First-principles data

crystal  symmetry  system  theory  volume [Å3/atom]
Mn-Au compound MnAu₅  P6̄2m  at a pressure of 9 GPa  TM  16